| crystal | symmetry | system | method | remark | result | measured |
|---|---|---|---|---|---|---|
| β-cristobalite-type germanium(IV) oxide | I-42d, No. 122 | - | r2SCAN meta-GGA | - | lattice constant a 5.058 Å; lattice constant c 7.533 Å; density 3.607 g/cm³; mean distance to the nearest neighbour 1.748 Å; shortest distance between two atoms 1.748 Å | GeO2 (α): density = 6.239 g/cm³ |
| GeO8Zr3 | I-42m, No. 121 | Mn at the Ge position, 1 in 4 | r2SCAN meta-GGA | - | lattice constant a 5.020 Å; lattice constant c 10.48 Å; mean distance from the doped site to its 4 nearest neighbours 1.813 Å; change in volume per atom 0.039 % | - |
| Ti4Nb3N7 | C2/m | - | r2SCAN meta-GGA | - | lattice constant a 10.10 Å; lattice constant b 3.026 Å; lattice constant c 9.229 Å | - |
| HLiTe | Pmc21, No. 26 | P at the Te position (site 2 of 2), 12.5% P | DFT (PBEsol) | doubtful | lattice constant a 6.685 Å; lattice constant b 4.389 Å; change in volume per atom -6.542 % | - |
| rock-salt baria | - | - | r2SCAN meta-GGA | - | lattice constant a 5.544 Å | a = 5.524 Å |
| HfTiSSe3 | P3m1 | - | r²SCAN+D3(BJ) | - | lattice constant a 3.622 Å; lattice constant c 24.09 Å | - |
| CrF5 | C2/c | - | r²SCAN+rVV10 | - | lattice constant a 9.217 Å; lattice constant b 4.768 Å; lattice constant c 6.980 Å | - |
| CsNbP2O8 | C2/m | - | HSE06 hybrid DFT | - | lattice constant a 8.853 Å; lattice constant b 5.235 Å; lattice constant c 9.029 Å | - |
| Hf2LaZn9 | R-3m, No. 166 | - | r2SCAN meta-GGA | - | lattice constant a 5.277 Å; lattice constant c 25.15 Å | - |
| Hf3S3Se2Te | R3, No. 146 | - | HSE06+D3 | - | lattice constant a 6.424 Å; lattice constant c 19.05 Å; density 6.709 g/cm³; mean distance to the nearest neighbour 2.597 Å; mean spacing of the layers 6.351 Å | - |
| AsHgP | P3m1, No. 156 | Sb at the P position, 1 in 9 | r²SCAN+D3(BJ) | - | lattice constant a 3.454 Å; lattice constant c 7.357 Å; mean distance from the doped site to its 3 nearest neighbours 2.672 Å; change in volume per atom 1.389 % | - |
| GaRu2Sc3 | P4/mmm, No. 123 | - | r2SCAN meta-GGA | - | lattice constant a 3.264 Å; lattice constant c 9.638 Å; density 6.579 g/cm³; mean distance to the nearest neighbour 2.770 Å; mean distance from Sc to its 14 nearest neighbours 2.999 Å | - |
| M-yttrium orthotantalate | - | Ir at the Ta position, 1 in 4 | HSE06 hybrid DFT | - | lattice constant a 6.903 Å; lattice constant b 10.93 Å; lattice constant c 5.032 Å; mean distance from the doped site to its 4 nearest neighbours 1.910 Å; change in volume per atom -0.226 % | - |
| Li8NbO6 | R-3, No. 148 | N at the O position, 16.7% N | r2SCAN meta-GGA | - | lattice constant a 5.455 Å; lattice constant c 15.28 Å; mean distance from the doped site to its 7 nearest neighbours 2.053 Å; change in volume per atom 1.377 % | - |
| In4Mg9 | I4/m, No. 87 | Au at the Mg position (site 3 of 3), 1 in 27 | r2SCAN meta-GGA | - | lattice constant a 11.34 Å; lattice constant c 4.496 Å; mean distance from the doped site to its 12 nearest neighbours 3.090 Å; change in volume per atom -1.223 % | - |
| Hg4MgTe5 | Cm, No. 8 | In at the Hg position (site 3 of 4), 1 in 12 | r2SCAN meta-GGA | - | lattice constant a 8.129 Å; lattice constant b 4.687 Å; lattice constant c 18.84 Å; mean distance from the doped site to its 4 nearest neighbours 2.848 Å; change in volume per atom 0.949 % | - |
| GaMgO4V | Imma, No. 74 | Ni at the vanadium position, 1 in 4 | r2SCAN meta-GGA | - | lattice constant a 5.865 Å; lattice constant b 5.869 Å; lattice constant c 8.293 Å; mean distance from the doped site to its 6 nearest neighbours 2.066 Å; change in volume per atom -0.327 % | - |
| A15 Cr3Rh | Pm-3n | Zr substituting for Cr, 1 in 24 | DFT (PBEsol) | doubtful | lattice constant a 4.612 Å; mean distance from the doped site to its 14 nearest neighbours 2.757 Å; change in volume per atom 2.612 % | - |
| Ni3ZnC | Pm-3m | Mg substituting for Zn, 1 in 8 | r2SCAN meta-GGA | - | lattice constant a 3.740 Å; mean distance from the doped site to its 12 nearest neighbours 2.784 Å; change in volume per atom 0.663 % | - |
| Al3Pt2 | P-3m1, No. 164 | Hg at the Al position (6-fold site), 1 in 18 | r2SCAN meta-GGA | - | lattice constant a 4.236 Å; lattice constant c 5.227 Å; mean distance from the doped site to its 6 nearest neighbours 2.715 Å; change in volume per atom 1.924 % | - |
| AgAl4Cu2 | R-3m, No. 166 | - | r2SCAN meta-GGA | - | lattice constant a 2.787 Å; lattice constant c 46.14 Å | - |
| Al2ScZr9 | P4/mmm, No. 123 | - | r2SCAN meta-GGA | - | lattice constant a 4.435 Å; lattice constant c 13.32 Å | - |
| CCo2MgRu | P4/mmm, No. 123 | - | DFT (PBEsol) | - | lattice constant a 3.773 Å; lattice constant c 3.976 Å; density 7.490 g/cm³; mean distance to the nearest neighbour 2.063 Å; mean distance from Mg to its 12 nearest neighbours 2.716 Å | - |
| delafossite CuLaO2 | R-3m, No. 166 | Eu at the La position, 12.5% Eu | DFT (PBEsol) | - | lattice constant a 3.804 Å; lattice constant c 16.75 Å; mean distance from the doped site to its 6 nearest neighbours 2.376 Å; change in volume per atom -1.053 % | - |
| wolframite-type MgMoO4 | P2/c | In substituting for Mo, 1 in 4 | HSE06 hybrid DFT | - | lattice constant a 4.694 Å; lattice constant b 5.786 Å; lattice constant c 5.049 Å; mean distance from the doped site to its 4 nearest neighbours 2.110 Å; change in volume per atom 5.178 % | - |
| AuRhZr | I4mm, No. 107 | - | r2SCAN meta-GGA | - | lattice constant a 3.444 Å; lattice constant c 8.898 Å | - |
| As2Ga5Sb3 | Cm, No. 8 | - | r2SCAN meta-GGA | - | lattice constant a 13.93 Å; lattice constant b 4.214 Å; lattice constant c 10.31 Å; density 5.447 g/cm³; mean distance to the nearest neighbour 2.538 Å; β of the conventional cell 119.5 ° | - |
| CaSn2SrTe4 | P2/m, No. 10 | Ga at the Sn position (site 1 of 2), 1 in 8 | r2SCAN meta-GGA | - | lattice constant a 7.894 Å; lattice constant b 4.546 Å; lattice constant c 7.996 Å; mean distance from the doped site to its 6 nearest neighbours 3.265 Å; change in volume per atom -0.919 % | - |
| Sc8As3Se4 | C2/m | - | r2SCAN meta-GGA | - | lattice constant a 10.82 Å; lattice constant b 10.83 Å; lattice constant c 7.646 Å | - |
| Mn2ZrGe2 | I4/mmm | - | r2SCAN meta-GGA | - | lattice constant a 3.777 Å; lattice constant c 10.96 Å; density 7.359 g/cm³; mean distance to the nearest neighbour 2.529 Å; shortest distance between two atoms 2.427 Å | - |
| Co2WSi2 | I4/mmm | Nb substituting for W, 1 in 5 | r2SCAN meta-GGA | - | lattice constant a 3.529 Å; lattice constant c 9.792 Å; mean distance from the doped site to its 16 nearest neighbours 2.889 Å; change in volume per atom 0.673 % | - |
| AgCrF2Te | P2/m, No. 10 | - | DFT (PBEsol) | - | lattice constant a 3.906 Å; lattice constant b 5.723 Å; lattice constant c 3.908 Å | - |